Calculated properties

Cr2Hf2C3 [R3m] | DFT-r2SCAN (remark: doubtful) | elastic constant C44 105.8 GPa | VRH Poisson's ratio 0.240
Y3RhPd2InSn2 [Amm2] | PBEsol+DMFT | largest persistent d-electron local moment in the paramagnet 0.000 μ_B | largest instantaneous d-shell magnetic moment 1.135 μ_B | mass enhancement m*/m 1.011
SiC2N4 [Pn-3m], W_{Si} defect, 1 in 8 | sX-LDA (remark: doubtful) | calculated maximum bandgap in the neighbourhood of the Fermi energy 1.976 eV
triclinic InAl₃B₂As₆ [P1], zinc-for-boron substitution (site 1 of 2), 1 in 8 | PET-OMAD-S (machine-learned potential) | substitution energy E_sub -1.92 eV
Ge5Sb3 [Pm-3m] | DFT-PBEsol (remark: doubtful: the cell and its end members may not have kept one structure) | enthalpy of mixing ΔH_mix with respect to pure R-3m antimony and R-3m germanium 28.35 meV per atom
Rh2CoAl(11-20) surface [P3m1], 6.7 Å film | DFT-r2SCAN | surface energy σ 2.12 J m⁻²
In4Ga3AlP8 [Cm], neutral Ga vacancy (site 1 of 2), 32-atom cell | MGGAC (remark: doubtful: the moment doesn't fit the electron count, so bands are partly filled on this k-mesh) | total spin magnetic moment of the cell 1.111 μ_B | maximum atom-resolved spin moment 0.350 μ_B
PbMgAsO4Cl [C2/c] | DFT-PBEsol | formation energy from the elements -1.53 eV atom⁻¹
Co5Ni(10-10) surface [P-62m], 3.7 Å film | MEAM (force field) | surface energy σ 2.01 J m⁻²
Mg2FeGa3(10-10) surface [P6_3/mmc], 9.0 Å film | HSE03 (remark: doubtful) | work function Φ 3.85 eV
LaOH [F-43m], P_{O} defect, 1 in 8 | DFT-r2SCAN | total spin magnetic moment of the cell 1 μ_B | maximum atom-resolved spin moment 0.472 μ_B
PtS2 [Pbca], sheet, 2 layers | vdW-DF-cx | ionization energy 5.55 eV
CaLa2Pd2(100) surface [P4/mbm], 11.9 Å film | DFT-HSE06 | calculated energy band gap 0.00 eV
Si4PN3 [C2/m] | vdW-DF2 | energy relative to the composition-weighted average of SiN and SiP in their Pnnm forms 262.6 meV per atom
CaS2O6, 2D slab | r²SCAN+D3(BJ) | calculated maximum bandgap in the neighbourhood of the Fermi energy 6.583 eV | calculated HOMO-LUMO energy gap ΔEHL 6.583 eV
Ga4Al4Te3Se5 [P3m1], Cl_{Se} defect (site 2 of 5), 1 in 20 | rVV10 (remark: doubtful) | substitution energy E_sub 0.45 eV